Calculations on TcCo2RhP2 (Pmn21) with r2SCAN+rVV10 yield a magnetization M of 0.49 μ_B/atom.

With r2SCAN+rVV10, we obtain for HgBO$_2$ (Cmce) a magnetization M of 0.00 μ_B/atom.

Calculations on intermetallic Mg$_4$PbBi (P4/mmm) with r2SCAN yield a magnetization M of 0.00 μ_B/atom.

With r2SCAN, we obtain for intermetallic Li$_7$Ag$_2$Bi$_3$ (Imm2) a magnetization M of 0.00 μ_B/atom.

Calculations on NaF (Pm-3m) with r2SCAN0 yield a magnetization M of 0.00 μ_B/atom.

With r2SCAN, we obtain for EuRhSi (P4/nmm) a magnetization M of 0.00 μ_B/atom.

With PBEsol, we obtain for intermetallic VFeCoBe (R-3m) a magnetization M of 0.00 μ_B/atom.

Calculations on LiYBr$_2$Cl$_2$ (I-4) with r2SCANh yield a magnetization M of 0.00 μ_B/atom.

With r2SCAN, we obtain for In$_4$Hf$_3$O$_{12}$ (indium hafnium oxide) (R3) a magnetization M of 0.00 μ_B/atom.

Calculations on Cd$_3$BeS$_4$ (cadmium beryllium sulfide) (Pm) with r2SCANh yield a magnetization M of 0.00 μ_B/atom.

With PBE, we obtain for Ca3Zn2P2H4 (I4/mmm) a magnetization M of 0.00 μ_B/atom.

Calculations on La$_2$Fe$_3$Co$_3$Ge$_2$ (lanthanum iron cobalt germanide) (P-4m2) with r2SCAN yield a magnetization M of 1.18 μ_B/atom.